Computed values

HSE06 on r²SCAN geometries run on amorphous InGaZnO4, O atom (bonded to 3 Ga at 1.88 to 1.94 Å), defect-free, quenched sample 7 (remark: such values missed their lab check; a learned potential made the glass) finished: ¹⁷O quadrupole coupling C_Q (eQV_zz/h) = 6.36 MHz